DFT results

We ran HSE on an O-vacancy complex with 2 N in place of 2 neighboring O, near the interface between amorphous Al₂O₃ and the amorphous InGa₃Zn₂O₈ beneath it (0.7 Å from interface 1 on the amorphous Al₂O₃ side) (remark: one site in one model) and found that its net spin moment (charge state +1) is 1 μB and its largest Hirshfeld spin of one atom, on N (charge state +1) is 0.74 μB.